Computed values

At the rVV10 level, a (110)-oriented surface of Bi3Te2Se2 (space group #12) (8.3 Å film) shows an ionization energy of 4.5 eV.
According to r2SCAN, neutral V_Lu in LuCu2O4 (space group #88) (28-atom cell) has a density of states within about 0.4 eV of the Fermi level of 0.285 states/eV per atom, a spin polarisation near the Fermi level of 19.01 %, a net spin moment of the cell of 0.604 μB and a largest spin moment on one atom of 0.119 μB.
At the HSE06 level, a (11-20)-oriented surface of CdHg3Se2Te2 (space group #160) (6.7 Å film) shows a calculated band gap of 1.6 eV.
According to HSE06, a (100)-oriented surface of In3Al2N2P3 (space group #44) (7.5 Å film) has an ionization energy of 5.4 eV.